Calculated properties

the reaction Al(CH3)2Cl* → Al(CH3)Cl* + CH3* on Al-terminated Al3Ti(110) precovered with 17.9 Ti per nm², 1.4 nm² cell
functional: rev-vdW-DF2
remark: the surface itself rearranges; the program warned about an electronic state; the layer rearranges into a lower form than its reference
aluminum-carbon distance in the activated complex (bond being broken): 2.55 Å
imaginary frequency of the transition state (magnitude, rigid slab): 13 1/cm
zero-point energy correction to the forward activation energy: -0.05 eV

β-Si3N4(0001), bare and reconstructed, one impact of a neutral 50 eV Ar atom, perpendicular impact, aimed 1.78 Å laterally from a N atom lying 0.8 Å beneath the top and 0.46 Å from a Si atom 1.9 Å beneath the top, 0 K slab
functional: r²SCAN molecular dynamics
remark: not checked against measurements; one trajectory, not a mean
exit energy of the reflected Ar: 2.82 eV
percentage of initial kinetic energy retained by the reflected argon: 5.6 %
polar emission angle of reflected argon, measured from the target normal: 15 °
change in flight direction of the Ar projectile on reflection: 165 °

SiO2 layer on the (001) surface of silicon, O atom (bonded to 2 Si at 1.64 to 1.65 Å with an angle of 153°; 3.9 Å from the defect's centre; 0.3 Å into the Si from the interface) at a Si dangling bond (backed by three Si, a model of the Pb1 centre) with added S (charge 0; spin moment 1 μB; 0.3 Å into the Si from the interface) in a stack
functional: PBEsol ΔSCF on HSE06 geometries
remark: atoms' shifts narrowly missed their lab check; one small model of the interface
initial-state term of ΔEB(O 1s) relative to the same atom in the defect-free model: -0.05 eV
contribution of final-state screening to the oxygen 1s XPS shift compared with the same atom without the defect: -0.02 eV

amorphous InGaZnO4 quenched at 270 K/ps, O atom (bonded to 2 In and 2 Zn; 3.59 Å from the defect) at an O vacancy with one H 3.0 Å away (charge -1; as H on metal; the missing O was bonded to 1 In, 1 Ga and 1 Zn; the metals nearest to the vacant site are Zn at 1.6 Å, In at 2.0 Å, Ga at 2.5 Å, Zn at 3.1 Å and Zn at 3.5 Å)
functional: LAK on r²SCAN geometries
remark: such values missed their lab check; a learned potential made the glass; it may ionize in a larger cell; metals trap two of the electrons, and in HSE06 such forms are almost never as stable as charge +1; includes a lasting rearrangement of the glass
oxygen-17 quadrupolar coupling C_Q: 1.30 MHz

HfZrO4 (Pc), Fe on Hf's site, net spin 5 μB at charge +1 and 6 μB at charge 0
functional: DD-r²SCAN
remark: the same atoms are lower as another defect; the spin is unsure; the host also self-traps holes; such barriers missed their lab check, and real ones can be far lower
height of the crossing point above the initial-state minimum in the configuration coordinate diagram, hole capture at q = 0: 0.00 eV
Marcus activation energy for hole capture by the defect in charge state 0: 0.01 eV

a-In–Ga–Zn–O with cation ratio In:Ga:Zn = 10:1:1, O atom (bonded to 3 In at 2.05 to 2.16 Å), defect-free quenched configuration #5
functional: LAK on r²SCAN geometries
remark: such values missed their lab check; a learned potential made the glass
oxygen-17 quadrupolar coupling C_Q: 4.47 MHz

bare Ir(111), band of the symmetric Ir-Si stretch of SiH bonded to three Ir (mixed with the bend of IrH bonded to 9 Ir and Si; 2 modes per cell) at the reacting site after the step SiH2Cl* → SiH2* + Cl* (earlier: SiH2Cl2 dissociates at its bond to Cl), 1.0 nm² cell
functional: r²SCAN+rVV10
remark: such values missed their lab check in r2SCAN+rVV10; one H had left the Si atom beforehand, which the equation doesn't show; the product may have lower forms
intensity-weighted band center in the harmonic approximation: 454 1/cm
harmonic vibrational frequency upon H-to-D isotopic substitution: 380 1/cm

hydrogen-terminated silicon (111) surface (one H per topmost atom) after replacing 2.6 hydrogen atoms per square nanometer with iodine, recoil ejection of I from the surface, primary knock-on atom I in the topmost position, 1 I–Si bond to the slab, directed along the normal toward vacuum, 1.15 nm² cell, 0 K
functional: PBEsol on r²SCAN geometries
remark: the same calculation in r2SCAN missed its lab check on differences between elements' cohesive energies
E_removal (neutral I to infinite separation, unrelaxed): 3.33 eV

a-In–Ga–Zn–O with cation ratio In:Ga:Zn = 4:1:1, O atom (bonded to 2 In and 1 Ga; 2.92 Å from the defect) at an O vacancy holding one H (charge +1; as H on metal; the missing O was bonded to 2 In, 1 Ga and 1 Zn; nearest metals Ga at 1.6 Å, Zn at 2.1 Å, In at 2.4 Å, In at 2.5 Å and Ga at 3.2 Å)
functional: DFT-r2SCAN
remark: such values missed their lab check; a learned potential made the glass
oxygen-17 quadrupolar coupling C_Q: 5.23 MHz
asymmetry parameter η of the electric field gradient tensor: 0.06

cubic Sc2O3, magnesium dopant on a scandium site adjacent to a hydrogen interstitial defect, charge-state-specific ground-state geometry
functional: DFT-HSE06
remark: not checked against measurements
lowest principal elastic dipole moment at charge 0 (positive sign: defect expands the lattice): -2.9 eV
intermediate eigenvalue of the elastic dipole tensor in charge state 0 (positive for lattice expansion): 0.5 eV
highest principal component of the elastic dipole tensor, P_max (charge state 0, positive for expansion of the host): 2.6 eV

α-cristobalite SiO2(101) with a single-silanol density of 4.9 nm⁻², loss peak (mostly the antisymmetric Si-O stretch of O bonded to two Si) in the infrared difference spectrum (after less before, reacting groups only, field normal to the surface, 20 cm-1 line width) of the step O-SiMe3* + ZrCl4 → O-ZrCl3* + SiMe3Cl (earlier: SiMe3(NMe2) binds at O-H and loses NMe2 as HNMe2), simulation cell of 1.6 nm²
functional: r²SCAN+rVV10
remark: such values missed their lab check in r2SCAN+rVV10; the product may have lower forms
harmonic vibrational frequency: 1085 1/cm

SnF4(001), reaction Sn* + 4 F* + 2 CH3OH(g) → Sn vacancy + SnF2(OCH3)2(g) + 2 HF(g) at a top Sn atom (originally bonded to 6 F), cell area 1.65 nm²
functional: RPBE//r²SCAN+rVV10
remark: r2SCAN+rVV10 missed its lab check on which materials etch
total reaction energy per atom removed: 2.04 eV

a-In–Ga–Zn–O with cation ratio In:Ga:Zn = 4:2:3, O atom (bonded to 1 In, 2 Ga and 1 Zn; 3.00 Å from the defect) at an O vacancy holding one H (charge -1; as H on metal; the missing O was bonded to 2 In and 1 Ga; nearest metals In at 1.8 Å, In at 1.8 Å, Ga at 2.1 Å, In at 3.1 Å and Ga at 3.2 Å)
functional: DFT-r2SCAN
remark: such values missed their lab check; a learned potential made the glass; it may ionize in a larger cell; metals trap two of the electrons, and in HSE06 such forms are almost never as stable as charge +1
oxygen-17 quadrupolar coupling C_Q: -3.57 MHz
asymmetry parameter η of the electric field gradient tensor: 0.78

the gas-phase protolysis TiH2F2 + H2 → TiH3F + HF
functional: collision-limit rate theory on ωB97M-V//ωB97X-D3(BJ)
remark: this method missed its lab check on rates; no saddle was found, and the real rate may be far lower
upper-bound log₁₀[k∞(100 °C)/(cm³ molec⁻¹ s⁻¹)]: -39.0
upper-bound log₁₀[k∞(200 °C)/(cm³ molec⁻¹ s⁻¹)]: -32.5
upper-bound log₁₀[k∞(300 °C)/(cm³ molec⁻¹ s⁻¹)]: -28.2
upper-bound log₁₀[k∞(400 °C)/(cm³ molec⁻¹ s⁻¹)]: -25.2

monoclinic HfO2 (No. 14), fluorine dopant on an oxygen site adjacent to a lanthanum dopant on a hafnium site, charge +1, spin 1/2, on the O site with 3 Hf at a mean 2.08 Å, about C1 symmetry, nucleus: Hf with 7 O at 2.03 to 2.23 Å, 3.11 Å from the atom with the most spin
functional: DFT-HSE06
remark: the isotropic part lacks core polarization
principal component of A(¹⁷⁷Hf) with the smallest absolute value: -7.03 MHz
¹⁷⁷Hf A-tensor eigenvalue of intermediate magnitude: -7.17 MHz
hafnium-177 hyperfine interaction tensor eigenvalue farthest from zero: -8.11 MHz

rearranged bare monoclinic ZrO2(001) after adsorption of 11.2 HF/nm², removal of one surface atom as H2O(g), cell area 1.07 nm²
functional: r²SCAN+rVV10
remark: not checked against measurements; a rebuilt layer, which a real surface needn't reach; an upper bound
energy required for removal at the least strongly held site found, any ligands being taken from the surface: 1.03 eV

gaseous InCl(OEt), name: chloro(ethoxo)indium
functional: binary-encounter-Bethe (BEB) theory on G0W0 levels//ωB97X-D3(BJ)
remark: not checked against measurements
σ_ion (total, electron impact, 10 eV): 0.120 Å²
σ_ion (total, electron impact, 12 eV): 0.723 Å²
σ_ion (total, electron impact, 15 eV): 2.51 Å²
σ_ion (total, electron impact, 20 eV): 5.86 Å²
σ_ion (total, electron impact, 30 eV): 10.5 Å²
σ_ion (total, electron impact, 50 eV): 14.5 Å²

V2AlC (No. 194), tin dopant on a vanadium site
functional: DFT-r2SCAN
local magnetic moment on Sn: 0 Bohr magnetons
Ω_rel: 9.3 Å^3
shortest tin-carbon distance: 2.32 Å
shortest tin-aluminum distance: 2.68 Å
shortest tin-vanadium distance: 2.90 Å

amorphous In-Ga oxide (In:Ga = 3:1), O atom (bonded to 3 In; to 3 In and 1 Ga without the defect; 3.20 Å from the defect) at an O vacancy (charge +2; the missing O was bonded to 2 In and 2 Ga; nearest metals Ga at 2.2 Å, Ga at 2.3 Å, In at 2.3 Å, In at 2.4 Å and Ga at 3.6 Å)
functional: DFT-r2SCAN
remark: such values missed their lab check; a learned potential made the glass
oxygen-17 quadrupolar coupling C_Q: 4.61 MHz
asymmetry parameter η of the electric field gradient tensor: 0.41

the reaction SiH2I2* → SiHI2* + H* on Si-terminated C54-TiSi2(111) precovered with 15.4 F per nm², 1.36 nm² cell
functional: harmonic transition-state theory on optB88-vdW//rev-vdW-DF2
remark: the same calculation in rev-vdW-DF2 missed its lab check on clean surfaces' barriers; the layer has a lower arrangement that the search missed; the surface itself rearranges; counts from the reactant's rearranged layer; the top may be too high, as its layer is in a higher form than the reactant's; may include a further rebuilding of the surface
log₁₀ of the reaction probability per gas-surface collision at 300 °C, without blocking by the layer: -9.7

Ga dangling bond (backed by three N) with added OH near the interface of HfO2 on GaN(0001), 0.7 Å inside GaN from interface 1, HfO2/GaN on the (0001) Ga face
functional: HISS
remark: one site in one model; shallow levels aren't counted; a lower structure may be missing; the passivant also bonds to other atoms; its depth differs with its charge
stable charge from the valence band maximum to the conduction band minimum of GaN: 0.00 e

a-In–Ga–Zn–O with cation ratio In:Ga:Zn = 3:2:1, In atom (bonded to 5 O and 1 H; to 6 O without the defect; 1.95 Å from the defect) at an O vacancy holding one H (charge -1; as H on metal; the missing O was bonded to 4 In; nearest metals In at 1.9 Å, In at 2.1 Å, In at 2.4 Å, In at 2.9 Å and Ga at 3.5 Å)
functional: DFT-r2SCAN
remark: such values missed their lab check, which had only other elements; a learned potential made the glass; it may ionize in a larger cell; metals trap two of the electrons, and in HSE06 such forms are almost never as stable as charge +1
C_Q(¹¹⁵In): 235 MHz
asymmetry parameter η of the electric field gradient tensor: 0.58

gaseous NbF4(NHtBu), name: (tert-butylamido)tetrafluoroniobium
functional: PBE0-D3(BJ)//ωB97X-D3(BJ)
remark: not checked against measurements
ionisation energy (vertical): 9.91 eV
VEA: 1.07 eV
adiabatic electron affinity Eea: 1.61 eV
anion vertical electron detachment energy (VEDE): 2.16 eV

2H-AlN, phosphorus dopant on an aluminum site, q = +2, C3v
functional: DFT-r2SCAN
⟨d(P–N)⟩ over 4 N neighbors of the defect P: 1.693 Å
net integrated spin magnetization: 0 Bohr magnetons

Mg at an W site in a-Ru46W28N26, mean value over the sites sampled
functional: DFT-r2SCAN
remark: not checked against measurements; a learned potential made the glass; only 2 sites gave a value
substitutional energy with respect to bulk magnesium and bulk tungsten: -0.19 eV

clean Si(001)-2×1, strained by −3.0% in its plane, reaction S (adatom) + Si (top layer) → S (top layer) + Si (adatom) (an adatom's exchange into the top layer), 2.22 nm² cell
functional: RPBE//r²SCAN+rVV10
remark: not checked against measurements
ΔE‡ (largest minimum-to-saddle-point energy rise): 1.51 eV
Ea,rev (largest minimum-to-saddle rise): 0.90 eV

gaseous TeMe(SMe), name: (methanethiolato)(methyl)tellurium
functional: G0W0@ωB97X-D3(BJ)//ωB97X-D3(BJ)
remark: not checked against measurements
binding energy of occupied level 2, counted from the highest, with levels of like energy grouped: 9.0 eV
binding energy of occupied level 3, counted from the highest, with levels of like energy grouped: 10.5 eV
binding energy of occupied level 4, counted from the highest, with levels of like energy grouped: 11.5 eV
binding energy of occupied level 5, counted from the highest, with levels of like energy grouped: 12.9 eV
binding energy of occupied level 6, counted from the highest, with levels of like energy grouped: 14.7 eV
binding energy of occupied level 7, counted from the highest, with levels of like energy grouped: 15.1 eV

sapphire (Al2O3), iron interstitial defect, overall spin moment 2 μB when the defect charge is +2, 3 μB when it is +1, metastable arrangement when it is +2
functional: DD-r²SCAN
remark: a lower electronic state was found; such barriers missed their lab check, and real ones can be far lower
ΔEb for electron capture, q = +2 (classical, from potential energy curves along the configuration coordinate): 2.00 eV
nonradiative electron capture barrier in the Marcus approximation, charge state +2 before capture: 2.07 eV
Marcus activation energy for hole capture by the defect in charge state +1: 2.22 eV

Ta on free-standing 1L h-BN with a V_B under +4% biaxial strain (tensile), activated state for permeation through the membrane
functional: r²SCAN+rVV10
absolute out-of-plane displacement from the sheet mid-plane: 0.01 Å
net Bader charge of Ta: 1.61 e
Ta magnetic moment (Hirshfeld): 0.00 Bohr magnetons
net spin magnetization: 0.0 Bohr magnetons
r_min(Ta–N): 1.88 Å
structural deformation energy of the sheet: 0.74 eV

gaseous nBuSH, name: 1-butanethiol
functional: binary-encounter-Bethe (BEB) theory on G0W0 levels//ωB97X-D3(BJ)
remark: not checked against measurements
σ_ion (total, electron impact, 70 eV): 16.1 Å²
σ_ion (total, electron impact, 100 eV): 15.4 Å²
σ_ion (total, electron impact, 200 eV): 11.9 Å²
σ_ion (total, electron impact, 500 eV): 6.83 Å²
σ_ion (total, electron impact, 1000 eV): 4.10 Å²

tetragonal (P42/nmc) Hf0.5Zr0.5O2 with Gd on 12.5% of the cation sites and compensating vacancies on 3.12% of the O sites, clamped to the polar phase's (111) plane at -2% biaxial strain, in its own lowest orientation, one quasi-random Hf14Zr14Gd4O62 cell
functional: HSE06 on r²SCAN+rVV10 geometries
remark: not checked against measurements; the tetragonal cell is distorted, and is tetragonal only on average; nearer to cubic than to tetragonal; 4f levels left out
energy of the highest filled state with respect to the polar Pca2_1 film's, with the anions as the alignment reference: -0.04 eV
conduction band edge relative to that of the polar Pca21 film, with levels aligned at the anions: 0.27 eV

*CH2NH2 → *CHNH2 + *H on Mo5Si3(110) (Si-terminated)
functional: optB88-vdW//rev-vdW-DF2
remark: the same calculation in rev-vdW-DF2 missed its lab check
Ea from the adsorbed reactant: 0.96 eV